H/Ge(111) at a coverage of one H on every top-layer Ge atom, etch step (*Ge)3GeH + HBr(g) → (*Ge)3GeBr + H2(g) (HBr replacing H), periodic slab with a lateral area of 1.25 nm²; r²SCAN+rVV10; Δμ_⊥ per cell (initial surface → TS, outward positive): -0.48 e Å; Hirshfeld charge of the reacting Ge in the TS: 0.16 e; Hirshfeld charge of the reacting Br in the TS: -0.26 e; change in outward dipole moment per cell after the reaction step and removal of any gaseous product, relative to the surface before the step: -0.21 e Å
initially bare HfO₂(-111) (monoclinic phase), 1.5 O/nm² exchanged, 2 Cl in for every O out, lateral cell area of 1.31 nm²; r²SCAN+rVV10; vacuum-referenced valence-band maximum (VBM) of the slab: -7.39 eV; lowest unoccupied state of the slab, referenced to the vacuum level: -2.98 eV
the reaction Rh(MeCp)(chd)* → Rh(cyclo[C(CH2)CHCHCHCH])(chd)* + H* on Rh(211), chd: 1,3-cyclohexadiene; rev-vdW-DF2; TS C···H distance (bond cleavage): 1.52 Å; imaginary frequency of the transition state (magnitude, rigid slab): 820 cm⁻¹; total net Bader charge of the adsorbed species in the TS geometry: -0.05 e; ZPVE correction to the forward barrier height: -0.14 eV
gaseous AlMe2(AsH3)⁺, singlet, cation of: (arsine)dimethylaluminium; ωB97X-D3(BJ); zero point energy (ZPE): 2.635 eV